crystal & space group & case & functional & remark & result \\
\hline
Y2TeO6 & P321 & (01-11) surface & r2SCAN meta-GGA & - & surface energy 1.37 J m-2 \\
monoclinic CaMn(PO$_{4}$)$_{2}$ & C2/m & - & r2SCAN+U (on a learned potential's structures, which DFT didn't relax again where its forces were small, with any size correction from that potential's own relaxations) & here with no correction for the supercell's size & hydrogen interstitial migration energy along the most favorable pathway 0.32 eV \\
trigonal Mg$_{9}$W$_{12}$(OH)$_{2}$S$_{24}$Br$_{16}$ & P3 & - & r2SCAN meta-GGA & - & formation energy -1.27 eV per atom \\
triclinic Rb$_{3}$Sc$_{2}$AlF$_{12}$ & P$\bar{1}$ & - & r2SCAN meta-GGA & - & static relative permittivity 5.9 \\
B2 MgPd (221) surface & - & - & r2SCAN meta-GGA & - & workfunction 3.96 eV \\
trigonal Li$_{3}$YB$_{2}$N$_{4}$ & P$\bar{3}$m1 & - & r2SCAN meta-GGA & - & clamped-ion permittivity ε$_{∞}$ computed with the r2SCAN functional 3.96 \\
monoclinic W$_{3}$MoZn$_{4}$Al$_{8}$ & P2$_{1}$/m & - & r2SCAN+D4 & - & modulus of elasticity in shear 116 GPa; Young's modulus (Y) 281 GPa \\
orthorhombic Ba$_{2}$MoO$_{5}$ & Pna2$_{1}$ & - & r2SCAN+U & without LO-TO splitting & highest optical phonon frequency at Γ 823 1/cm \\
rhombohedral SrCaBiTaO$_{6}$ & R3 & - & r2SCAN meta-GGA & - & density ρ 7.04 g/cm³; decomposition energy (negative if stable) 40 meV atom⁻¹; cohesive energy of the solid 5.90 eV per atom \\
trigonal Pt$_{9}$Au$_{6}$B$_{2}$ & P31m & - & r2SCAN meta-GGA & - & total magnetic moment per atom 0.00 μB/atom \\
Pd8Au7In3 & Cmmm & (331) surface & r2SCAN meta-GGA & - & r2SCAN molecular adsorption energy of H$_{2}$ -0.27 eV \\
hexagonal HfCo$_{3}$B$_{2}$ (10$\bar{1}$1) surface & P6/mmm & nonmagnetic calculation & r2SCAN meta-GGA & - & surface energy 3.10 J m-2 \\
ZnBe4Se5 & C2 & - & r2SCAN+rVV10 & - & density ρ 4.57 g/cm³; decomposition energy (negative if stable) 13 meV atom⁻¹; cohesive energy of the solid 3.98 eV per atom \\
cubic RhSbSe & P2$_{1}$3 & - & r2SCAN+rVV10 & - & average volume per atom 19.9 Å³/atom \\
AgCdInSe3 & Cm & - & r2SCAN+rVV10 & - & formation energy -0.56 eV per atom \\
monoclinic HfTaMoPb & C2/m & - & r2SCAN meta-GGA & - & formation energy -0.09 eV per atom \\